crystal & symmetry & case & theory & remark & result \\
\hline
amorphous In-Zn-O with In:Zn = 1:2 & - & O atom (bonded to 2 In and 2 Zn; 3.47 Å from the defect) at an O vacancy (charge +2; the missing O was bonded to 2 In and 2 Zn; nearest metals Zn at 2.2 Å, In at 2.5 Å, Zn at 2.6 Å, In at 2.6 Å and Zn at 3.3 Å) & LAK on r2SCAN geometries & such values missed their lab check; a learned potential made the glass & ¹⁷O NMR quadrupolar coupling parameter C_Q 1.99 MHz \\
amorphous Ga-Zn-O with Ga:Zn = 5:1 & - & Ga atom (bonded to 4 O; 3.64 Å from the defect) at interstitial H (charge -1; as H on metal; nearest metals Ga at 1.6 Å, Zn at 2.0 Å, Ga at 3.1 Å, Zn at 3.1 Å and Zn at 3.2 Å) & LAK on r2SCAN geometries & such values missed their lab check; a learned potential made the glass; usually not the lowest form at this charge; includes a lasting rearrangement of the glass & gallium-71 quadrupolar coupling C_Q 18.2 MHz \\
reaction ZrCpCl3* + SiI3* → ZrCpCl2* + SiClI3* on Si-terminated ZrSi2(021) (axes c < a < b) & - & - & RPBE//rev-vdW-DF2 & the saddle has no imaginary mode on a rigid slab; close to its periodic image, so may depend on the cell's size; a lower path, on which other bonds change too, may exist & transition-state energy relative to the separately adsorbed reactants 1.30 eV \\
all-amorphous HfO2-on-In3GaZn2O8 stack & - & Hf atom (bonded to 6 O at 2.05 to 2.14 Å; 2.3 Å from the defect's centre; 1.2 Å into the amorphous HfO2 from the interface) at an O vacancy (charge +2; 0.7 Å into the amorphous In3GaZn2O8 from the interface) in a stack & r2SCAN ΔSCF on HSE06 geometries & atoms' shifts narrowly missed their lab check; one small model of the interface; the frozen core made Hf's shifts 21% too large in test molecules & Hf 4f core-electron binding energy shift (ΔCEBE), zeroed at the interior average of the amorphous HfO2 film without the defect 0.38 eV \\
rutile magnesium difluoride & - & Pb-on-Mg substitution (Pb_Mg), dopant-favourable growth limit, (Δμ_Pb, Δμ_Mg) = (0, -3.82) eV with respect to the elements & r2SCAN with HSE06 band edges & not checked against measurements & formation energy in the +1 charge state with the Fermi level at the valence band maximum -1.11 eV; formation energy in the 0 charge state with the Fermi level at the valence band maximum 1.80 eV; formation energy in the -1 charge state with the Fermi level at the valence band maximum 10.92 eV; formation energy in the -2 charge state with the Fermi level at the valence band maximum 20.45 eV; E_form (E_F at midgap) 1.80 eV \\
SiH2I2(ads) → SiH2I(ads) + I(ads) on Mo3Si(110) (Si termination, Si precoverage 8.9 nm⁻²) & - & 1.35 nm² surface supercell & rev-vdW-DF2 & DFT didn't follow the whole path & Si-I bond length in the transition state (breaking bond) 2.98 Å; ν_imag of the transition state (magnitude, slab frozen) 13 1/cm; net adsorbate charge at the transition state from Bader analysis -0.31 e; zero-point energy correction to the forward activation energy -0.04 eV \\
rutile tin(IV) oxide & - & Ir-on-Sn substitution (Ir_Sn), charge +1, spin 1, about D2h symmetry, nucleus: Sn with 6 O at 2.05 to 2.09 Å, 3.21 Å from the atom with the most spin, mean of 2 alike & HSE06 & the isotropic part lacks core polarization & isotropic ¹¹⁹Sn hyperfine coupling constant A_iso 61.5 MHz; A_dip(¹¹⁹Sn) (A∥ = A_iso + 2A_dip) 0.73 MHz \\
near-interfacial Si-site C in the SiO2/4H-SiC(11-20) system & - & depth 0.9 Å in 4H-SiC, interface 1 & HSE06 & one site in one model; one charge is only metastable; this method missed its lab check & (+2/+1) charge transition level above the VBM of 4H-SiC -0.40 eV; (+1/0) charge transition level above the VBM of 4H-SiC -0.27 eV; (-1/-2) charge transition level above the VBM of 4H-SiC 3.42 eV \\
supported Au_2 cluster on 1L SnS2 (1T polytype) & - & most stable flat-lying geometry & r2SCAN+rVV10 & - & closest Au···Au contact within the cluster 2.57 Å; min. distance to a surface sulfur atom 2.47 Å; total Bader charge of the cluster 0.05 e; Σm_Hirshfeld over the cluster atoms (spin only) 0.0 μB; E_adh (vs. isolated cluster at its as-adsorbed geometry, positive if bound) 1.49 eV \\
the reaction Ir(acac)3* → Ir(CH3C(O)CC(CH3)O)(acac)2* + H* on Ir(111) precovered with 23.0 B per nm² & - & 1.61 nm² cell, acac: acetylacetonate & harmonic transition-state theory on r2SCAN+rVV10//rev-vdW-DF2 & the same calculation in rev-vdW-DF2 missed its lab check on clean surfaces' barriers; the layer has a lower arrangement that the search missed; the barrier may be too high, as the path starts above the reactants' lowest state; the search may have missed a lower arrangement of the layer; may be too fast, as any rise to the separated fragments isn't counted & log10 of the rate constant of the forward reaction in s⁻¹ at 200 °C -3.5; log10 of the rate constant of the forward reaction in s⁻¹ at 300 °C -0.8; log10 of the rate constant of the forward reaction in s⁻¹ at 400 °C 1.1; common logarithm of the reaction probability per molecule striking the surface from the gas at 300 °C -1.9 \\
single adatom of Cu on Al(111) with one quarter of its top-layer sites taken by Ag & - & - & r2SCAN+rVV10 & the added element's arrangement is assumed & d_TS(ad–Al), shortest, lowest-barrier hop 2.31 Å; z_TS − z_top(clean) for the lowest-barrier hop 1.58 Å; abs(m_s) of the adatom from Hirshfeld partitioning, saddle point of the lowest-barrier hop 0.00 μB \\
amorphous In-Ga-Zn-O (In:Ga:Zn = 1:4:1) & - & O atom (of a hydroxyl; neighbours Zn at 2.01 Å (which has 4 O), Ga at 2.01 Å (5 O); H at 0.966 Å; 0.97 Å from the defect) at interstitial H (charge +1; as a hydroxyl; nearest metals Ga at 2.4 Å, Ga at 2.4 Å, Zn at 2.4 Å, Ga at 2.8 Å and Zn at 3.1 Å), smeared by 1 eV, energy axis anchored to the peak position measured for ZnO & LAK with a full core hole on r2SCAN geometries & not checked against measurements; a learned potential made the glass & X-ray absorption cross-section σ at O K-edge peak 1 of 3 1.72 Mb; O K-edge absorption cross section at the 2nd of 3 peaks 0.59 Mb; absolute height of the 3rd of 3 oxygen K-edge absorption peaks 0.68 Mb \\
a shorted capacitor of monoclinic (P21/c) ZrO2 (001) between RuAl(110) electrodes & - & 8 cation planes thick, clamped to the polar phase's lattice, twofold axis a along the polar phase's long axis, CsCl-type RuAl strained to fit the film, abrupt single-domain model & TASK on r2SCAN+rVV10 geometries & not checked against measurements & magnitude of E_⊥ in the film 0.4 MV/cm \\
(-111) face of monoclinic-phase HfO2 hydroxylated to 2.3 terminal and 2.3 bridging OH nm⁻² with 2.3 coadsorbed H2O nm⁻² & - & O atom (bonded to H and C; accepting an H bond from O, donating an H bond to O) of intact adsorbed hexafluoroacetylacetone (enol), areal coverage of 0.76 per square nanometer & PBEsol ΔSCF on r2SCAN+rVV10 geometries & its lab check passed, but had no case like this; at best metastable, as a reacted form is lower; a bond of the surface opens & E_B(O 1s) (adsorbate-free surface E_vac = 0, calibrated to one experimental line) 537.58 eV; O 1s chemical shift referenced to the substrate's own O 1s line 2.69 eV \\
beta-gallium sesquioxide & - & pair made of a Ca-on-Ga substitution and the Ga vacancy (Ca_Ga–V_Ga), 4-fold O-coordinated Ga site (mean distance 1.84 Å) and 6-fold O-coordinated Ga site (mean distance 2.00 Å), total magnetic moment 0 μB for q = -2 and 1 μB for q = -3, metastable configuration for q = -2 & r²SCAN & one charge is never the lowest (negative U); may be a broken-symmetry spin state; the pair isn't bound at some charges; an unsure charge correction; such values missed their lab check & effective phonon energy at charge -2, -2/-3 configuration coordinate 29 meV; reorganisation energy λ for q = -3, starting at the q = -2 equilibrium geometry 0.92 eV; dimensionless Huang–Rhys coupling constant S for the defect relaxing in charge state -3 from its charge -2 geometry 19; effective phonon energy at charge -3, -2/-3 configuration coordinate 40 meV; full width at half maximum of the emission band at 0 K for electron capture at charge -2 0.48 eV \\
product adduct in the gas-phase ligand-exchange reaction of GeCl3CH2CH3 with Zn(C2H5)2 to give GeCl2(CH2CH3)2 and Zn(C2H5)Cl & - & spin singlet & ωB97X-D3(BJ) & - & Ge–Cl distance (bond broken in the reaction) 3.93 Å; bond order (Mayer) of the Ge–Cl bond broken on going from reactants to products 0.00; Zn–C distance (bond broken in the reaction) 4.39 Å; bond order (Mayer) of the Zn–C bond broken on going from reactants to products 0.00; separation of the germanium and carbon atoms between which the reaction forms a bond 1.93 Å; bond order (Mayer) of the Ge–C bond formed on going from reactants to products 1.08 \\
N-incorporated SiO2 on Si(001) & - & regular Si-Si bond with added N (charge 0; spin moment 1 μB; 1.2 Å into the Si from the interface; nearest its centre are N at 0.1 Å, Si at 1.6 Å and Si at 1.6 Å) in a stack & PBEsol on HSE06 geometries & atoms' shifts narrowly missed their lab check; one small model of the interface & defect-induced initial-state Si 2p core-level shift for one atom 3.2 Å from the defect center 0.01 eV; defect-induced initial-state Si 2p core-level shift for one atom 3.3 Å from the defect center 0.04 eV; defect-induced Si 2p BE shift without final-state effects (one atom 3.4 Å from the defect center, lower signed value of the 2 site types there) -0.10 eV; initial-state ΔBE(Si 2p) due to the defect (single atom, higher ΔBE of 2 site types 3.4 Å from defect center) 0.04 eV; defect-induced initial-state Si 2p core-level shift for one atom 3.8 Å from the defect center -0.01 eV; defect-induced initial-state N 1s core-level shift for one atom 4.0 Å from the defect center -0.04 eV \\
molybdenum monophosphide (MoP) & P-6m2 & Ge-on-P substitution (Ge_P), chemical potentials bounded by the elemental phases or spontaneous vacancy formation, competing compounds not considered & optB86b-vdW on r2SCAN geometries & not checked against measurements & solution energy of Ge under Mo-rich conditions, relative to bulk Ge -0.13 eV; solution energy of Ge under P-rich conditions, relative to bulk Ge 1.24 eV \\
pristine (010) facet of Pnma NiSi (smallest lattice constant b) & - & N atom (bonded to 2 C and Si, and to Si of the surface) of intact adsorbed SiH3(NEt2), areal coverage of 0.89 per square nanometer & RPBE ΔSCF on r2SCAN+rVV10 geometries & not checked against measurements; the thin slab distorts; the surface is metastable, as it has a lower form & core-level N 1s binding-energy shift (relative to N bonded to 2 C and Si in gaseous SiH3(NEt2), after adding the adsorbate-free surface's work function) 0.45 eV \\
amorphous In-Ga-O with In:Ga = 3:1 & - & O atom (bonded to 4 In; 3.37 Å from the defect) at interstitial H (charge -1; as a hydroxyl; nearest metals Ga at 2.4 Å, In at 2.6 Å, In at 2.7 Å, In at 2.8 Å and In at 2.9 Å) & r²SCAN & such values missed their lab check; a learned potential made the glass; metals trap two of the electrons, and in HSE06 such forms are almost never as stable as charge +1; includes a lasting rearrangement of the glass & ¹⁷O NMR quadrupolar coupling parameter C_Q -2.23 MHz; electric-field-gradient (EFG) asymmetry η 0.88 \\
hafnium(IV) silicate (HfSiO4) & I4_1/amd & Ta in an interstitial position (Ta_i) & DD-RSH-CAM & a lower state may be missing; this method missed its lab check on levels & emission FWHM at 300 K for hole capture in charge state +2 0.70 eV \\
rhodium aluminide (RhAl) & Pm-3m & migration of the I interstitial, at 1 bar I2, assuming a dilute solution and no compound formation & r2SCAN+rVV10 + harmonic transition-state theory on rescaled r2SCAN geometries and vibrations & not checked against measurements; the small cell strains the interstitial, raising its energy; the small cell strains the saddle, raising its energy & log10 P (permeability in atoms/m/s, T = 100 °C) -161.8; log10 P (permeability in atoms/m/s, T = 400 °C) -82.0; log10 P (permeability in atoms/m/s, T = 800 °C) -45.0 \\
alpha-Al2O3 & R-3c & La on Al's site next to interstitial Cu, charge 0, spin 1/2, about C1 symmetry, nucleus: O with 3 Al at 1.78 to 1.92 Å and 1 Cu at 1.95 Å, 1.95 Å from the atom with the most spin & HSE06 & this charge is never the stable one & integrated p spin density inside the atomic PAW sphere 0.102 electrons \\
gas-phase dissociative ionization e⁻ + Ti(NCO)(NMe2)3 → Ti(NMe2)3⁺ + NCO + 2 e⁻ & - & - & r2SCAN-D4//ωB97X-D3(BJ) & not checked against measurements & thermochemical threshold at 0 K 10.42 eV \\
alpha-cristobalite SiO2 (101) surface carrying 4.9 × 10¹⁴ single silanols/cm² & - & band of the Si-O stretch of OH bonded to Si (mixed with the bend of OH bonded to Si; motion of the slab's own bonds; 10 modes per cell) at the reacting site before the step O-H* + HfCp2Cl2 → O-Hf(C5H5)2Cl* + HCl, 1.6 nm² supercell & r2SCAN+rVV10 & - & average length of the bonds undergoing the stretching vibration 1.630 Å; Cartesian spring constant between the bonded atoms along the internuclear axis 26.3 eV/Å²; proportion of the band due to the named motion 56 % \\
CH3OH* → CH2OH* + H* on EtCp-precovered Mo(110) (2.3 EtCp/nm²) & - & 1.75 nm² surface supercell & rev-vdW-DF2 & not checked against measurements & reaction energy at infinite separation of the adsorbed species -0.59 eV \\
diffusion of Mn along the Cu(111)–TaN(0001) coincidence boundary, with N-terminated WC-type TaN & - & lattices matched 4:3 by surface cells, in-plane rotation 30°, TaN lattice strained to fit by -0.6% and -0.6% & RPBE & the same calculation in r2SCAN missed its lab check; an idealized interface & energy of substitutional Mn above the most favourable Mn configuration there 0.00 eV; energy difference between the substitutional Mn–vacancy pair on Cu sites and the most stable state of Mn there 0.18 eV \\
F/H-terminated GaN(10-10) (F on every top Ga, H on every top N) in which 2.0 N nm⁻² have each been exchanged for 3 F & - & surface unit cell of 0.99 nm² & r2SCAN+rVV10 & a rebuilt layer, which a real surface needn't reach & mean Bader charge of added F bonded to 2 Ga -0.77 e; average F–Ga bond length of added F bonded to 2 Ga 1.953 Å \\
hafnium metal (Hf) & P6_3/mmc & Nb diffusing by the vacancy mechanism, occupying the Hf lattice site, associated with a missing Hf atom & PBEsol on r2SCAN geometries & not checked against measurements & migration energy in the (001) plane 0.74 eV; upper bound on the barrier to 3D long-range migration, E_m 0.81 eV; E_saddle,max (solute hops) − E_min (solute–vacancy pair) 0.74 eV; E_b(solute–vacancy), with E_b > 0 for attraction 0.09 eV \\
hydrolytic transition state of the Sc-O bond of cluster ScCl2(H2O)-OSc(OH)2(H2O) (Sc2O3 model) in water & - & 3 further explicit waters, in pure water, hydrolysis; at this point: Sc-O breaks & ωB97M-V/SMD//B3LYP-D4 & - & WBI(Sc–O_leaving) 0.06; q_IAO(central Sc) 1.19 e; IAO charge on the leaving O -0.84 e \\
gaseous GaCl2(StBu) & - & name: (tert-butanethiolato)dichlorogallium & binary-encounter-Bethe (BEB) theory on G0W0 levels//ωB97X-D3(BJ) & not checked against measurements & total EI cross section (10 eV) 0.0444 Å²; total EI cross section (12 eV) 0.629 Å²; total EI cross section (15 eV) 3.45 Å²; total EI cross section (20 eV) 9.28 Å²; total EI cross section (30 eV) 17.2 Å²; total EI cross section (50 eV) 23.3 Å² \\
Nb4N3 & I4/mmm & Y diffusing by the vacancy mechanism, occupying the Nb lattice site, associated with a missing Nb atom & r²SCAN & not checked against measurements; activation energies built on it missed their lab check & migration energy in the (001) plane 3.91 eV; upper bound on the barrier to 3D long-range migration, E_m 4.62 eV; E_saddle,max (solute hops) − E_min (solute–vacancy pair) 3.91 eV \\